DFT results

Calculations on ordered W0.5Mo0.5S2 [P-6m2] with optB88-vdW yield a CBM effective mass of 0.57 m_0.